According to r²SCAN, the HfPd5Si (0 0 1) surface in P4/mmm has a surface energy of 1.78 J m-2.